Computed values

PET-OMAD-S (machine-learned potential) gives HgZnSe2 in P3m1 a single-crystal elastic constant C44 of 17.56 GPa, a Voigt-Reuss-Hill Poisson ratio ν_VRH of 0.344, a speed of sound (longitudinal, polycrystalline) of 3.410 km s⁻¹, a polycrystalline transverse sound velocity of 1.661 km s⁻¹ and a Debye temperature from elastic wave velocities of 188.9 K.